First-principles data

ScAgS2 [P3m1] was studied in B3LYP, where its lowest optical phonon at the zone centre (negative if imaginary) equals 29.70 cm⁻¹. iron diboride (FeB2) [P6/mmm] was studied in DFT (LDA), where its net moment equals 0.19 μB/atom. BaZnSn3 [I4mm] was studied in DFT-PBEsol, where its density of states within about 0.2 eV of the Fermi level equals 0.351 states/eV per atom. Within DFT-PBEsol, Mg7CuO8 [R-3m] (at 10 GPa) is found to have a volume of 8.8 Å³/atom. Within PET-MAD-S 1.6 (machine-learned potential), Al7PAs6 [R3m] is found to have a lowest optical phonon at the zone centre (negative if imaginary) of 41.54 cm⁻¹. GdCuSi [P63/mmc] (-1.5% biaxial strain in the (10-10) plane) was studied in DFT-PBEsol, where its lattice constant c equals 7.430 Å, its density equals 7.634 g/cm³, its mean distance to the nearest neighbour equals 2.571 Å, its shortest distance from Cu to its first shell of neighbours equals 2.359 Å, its longest distance from Cu to its first shell of neighbours equals 2.388 Å and its strain normal to the (10-10) plane equals 0.923 %. CdSn2Pb3Te6 [C2/m] (at 0.5 GPa) was studied in DFT-HSE06, where its longest distance from Cd to its first shell of neighbours equals 3.096 Å and its change in volume equals -1.117 %. Within DFT-r2SCAN, Hf2OCl5 [I4/mmm] (+1% (001) biaxial strain) is found to have a density of states within about 0.2 eV of the Fermi level of 0.328 states/eV per atom, an energy relative to the unstrained cell of 2.388 meV/atom and a mean in-plane stress, positive in tension of 1.483 GPa. Within DFT-PBEsol, CaMgRb2F6 [Fm-3m] is found to have a volume of 15.2 Å³/atom. Within MS0, ScTi2VO6 [R3] (remark: doubtful) is found to have a largest spin moment on one atom of 2.362 μB. LuFeC2 [P4/nmm] was studied in mBEEF (remark: doubtful: it includes the strain energy of another functional's geometry), where its energy of formation equals -0.23 eV/atom. An atomically thin sheet of InC12 was studied in DFT-PBEsol (remark: doubtful), where its work function equals 3.57 eV. Ru3Mo2W3 [Pm] (at 20 GPa) was studied in MACE-MPA-0 (machine-learned potential), where its volume equals 14.3 Å³/atom. Within DFT (LDA), ordered SrMgSi0.5Sn0.5 [P21/m] (remark: doubtful: it includes the strain energy of another functional's geometry) is found to have an energy of formation of -0.52 eV/atom. CrB-type ScSi [Cmcm] was studied in DFT-PBEsol, where its volume equals 17.7 Å³/atom. Mg3Al3Si2TaO14 [P321] was studied in MACE-MPA-0 (machine-learned potential) (remark: without LO-TO splitting), where its top optical phonon equals 983 cm-1. GaV2C [P63/mmc] was studied in AM05, where its density of states within about 0.2 eV of the Fermi level equals 0.566 states/eV per atom. Within DFT-r2SCAN, Al6NiPtTi4 [Imm2] (+1% biaxial strain parallel to (001), zero out-of-plane strain) is found to have a mean distance to the nearest neighbour of 2.732 Å, a shortest distance from Ti to its first shell of neighbours of 2.700 Å and a longest distance from Ti to its first shell of neighbours of 2.958 Å. Within DFT-r2SCAN, InAg2CuBa [I4mm] is found to have a lattice constant a of 4.951 Å, a lattice constant c of 9.935 Å, a density of 7.246 g/cm³, a mean distance to the nearest neighbour of 2.812 Å, a shortest distance from Cu to its first shell of neighbours of 2.632 Å and a longest distance from Cu to its first shell of neighbours of 2.668 Å. Within DFT-HSE06, V2U [Fd-3m] ([001] axis strained uniaxially by +4.5%) is found to have a theoretical band gap of 0.00 eV. Within r2SCAN+D3(BJ), C12H12F4CuN2 [P-1] (remark: doubtful) is found to have a hole mass (harmonic mean over directions) of 5.827 m_e. Within DFT-r2SCAN, BiPbSe2F [P4/nmm] is found to have a volume of 25.2 Å³/atom. Within DFT-PBEsol, AlCo4Mn2Ge [R-3m] is found to have a net moment of 1.13 μB/atom. NiRu2W3 [P4/mmm] was studied in PET-OMat-S (machine-learned potential), where its volume equals 14.5 Å³/atom.